1. silanol-terminated SiO₂ (α-cristobalite, (101) face) with 4.9 single ≡Si–OH sites per nm², C atom (in C12H14Y; bonded to 3 C and Y; one of 2 alike) of the adsorbed product of the step O-H* + Y(MeCp)3 → O-Y(MeCp)2* + MeCpH, surface coverage 0.61 nm⁻²: PBEsol ΔSCF on r2SCAN+rVV10 geometries (remark: its lab check passed, but had no case like this; the product may have lower forms) EB(C 1s) (adsorbate-free surface E_vac = 0, calibrated to one experimental line) 289.56 eV
2. amorphous Al₂O₃ bearing F, in a rearranged configuration, recoil ejection of AlF2 from the surface, whole AlF₂ group kicked away from the surface along its normal, ligands shared with neighbours included, 4 Al-O and 2 F-Al surface bonds, Al 2.99 Å below the topmost atom, 1.11 nm² slab cell at 0 K: r2SCAN molecular dynamics (remark: not checked against measurements; a learned potential made the glass; the threshold for a recoil of one of its atoms alone could be quite different) recoil energy threshold 22.0 eV, ratio of the threshold recoil energy Tth to the fixed-atom removal energy E_rem 1.68
3. zinc-blende ZnS, complex formed by the S vacancy and the Zn vacancy, charge 0, atom: Zn with 4 S at 2.27 to 2.38 Å, 3.7 Å from the defect: r2SCAN meta-GGA ground-state Bader charge of Zn 0.93 e, defect-induced change in the Bader charge on zinc -0.01 e
4. cubic Y₂O₃, Zn-for-Y substitution, charge 0, spin 1/2, on the Y site with 6 O at a mean 2.28 Å, about C1 symmetry, nucleus: Zn with 4 O at 2.00 to 2.21 Å, part of the defect, 2.86 Å from the atom with the most spin: HSE06 hybrid DFT (remark: a lower, rearranged state exists; the isotropic part lacks core polarization) isotropic hyperfine coupling constant of ⁶⁷Zn -11.2 MHz, axial hyperfine parameter b(⁶⁷Zn) (where A∥ = a + 2b) 0.54 MHz
5. product-side complex in the gas-phase protolytic ligand exchange SiH₂I₂ + CH₃C(O)OH → SiH₂IOC(CH₃)(O) + HI, spin-zero state: r2SCAN-D4//ωB97X-D3(BJ) (remark: not checked against measurements) enthalpy change from the free reactants at 298 K -18.3 kJ mol⁻¹
6. bilayer of H-WSTe (Te-W-S from the bottom) on H-WSTe (S-W-Te from the bottom) in AbA CbC stacking, atomic planes listed from the bottom, A/B/C for anions and a/b/c for cations: optB86b-vdW (remark: not checked against measurements) calculated band gap 1.1 eV
7. HfO₂ (Pca2₁), complex formed by a Sr-for-Hf substitution and H at an interstitial site, charge 0, spin 1/2, about C1 symmetry, nucleus: O with 1 O at 2.06 Å and 4 Hf at 2.18 to 2.32 Å, 2.06 Å from the atom with the most spin: PBEsol on HSE06 geometries (remark: this charge is never the stable one; the electron may be partly the host's own) Fermi contact hyperfine coupling a_iso of ¹⁷O -56.5 MHz, electron–nuclear dipolar coupling constant T for ¹⁷O (A∥ = A_iso + 2T) -55.8 MHz, CQ(¹⁷O) -5.12 MHz, integrated spin magnetization in the atom's Voronoi volume 0.350 electrons
8. SiI₄(ads) on HfSi(210) (Si-term., b < c < a): RPBE//rev-vdW-DF2 (remark: the same calculation in rev-vdW-DF2 missed its lab check on binding energies; an adsorbate has partly split; a pose with a barely broken bond is lower; some starts fell apart, so it may be short-lived) harmonic Gibbs free energy of adsorption at 10 Pa and 200 °C -0.07 eV, harmonic Gibbs free energy of adsorption at 10 Pa and 300 °C 0.19 eV, harmonic Gibbs free energy of adsorption at 10 Pa and 400 °C 0.43 eV
9. a-In–Ga–Zn–O with cation ratio In:Ga:Zn = 3:2:1, Zn atom (bonded to 4 O at 1.90 to 2.05 Å), quenched sample no. 7, free of defects: HSE06 on r2SCAN geometries (remark: such values missed their lab check; a learned potential made the glass) nuclear quadrupole coupling constant C_Q of ⁶⁷Zn -22.1 MHz
10. (111) face of bare rhodium, ordered monolayer of the phosphonic acid C18H39O3P (R-PO(OH)2 → RPO3* + H2, R = octadecyl), 3.22 molecules/nm², 1 per cell: optB88-vdW on rev-vdW-DF2 geometries (remark: not checked against measurements) ΔE_rxn per molecule (vs uncoated surface + gas, negative if favourable) -2.94 eV
11. thermal ALD of Ru on Ru(10-15) using Ru(DMPD)2 and CH₃OH, doses: 10 Pa for 2 s then 100 Pa for 10 s, with 5 s purges, dmpd: 2,4-dimethylpentadienyl: a mean-field microkinetic model on optB88-vdW//rev-vdW-DF2 (worse than guessing on published processes) (remark: this model missed its lab check; every site acts as a step edge in the model; the precursor already loosens a ligand as it lands; the model has no sink for the precursor's carbon, so any that stays limits growth; no growth of Ru, with solid C favoured; that may be false, as this functional puts deposition too far uphill) net number of Ru atoms deposited per unit area per cycle at 100 °C 0.00 atoms/nm², net number of Ru atoms deposited per unit area per cycle at 200 °C 0.00 atoms/nm², net number of Ru atoms deposited per unit area per cycle at 300 °C 0.00 atoms/nm², net number of Ru atoms deposited per unit area per cycle at 400 °C 0.00 atoms/nm²
12. structural model 3 of SiO₂ on (001)-oriented Si, Si atom (bonded to 1 H at 1.47 Å and 3 Si at 2.32 to 2.33 Å; bonded to the added H; 2.1 Å into the Si from the interface) at a Si vacancy with added 4 H (charge 0; 3.4 Å into the Si from the interface) in a stack: HSE06 hybrid DFT (remark: one small model of the interface) Si IAO charge (ground state) 0.00 e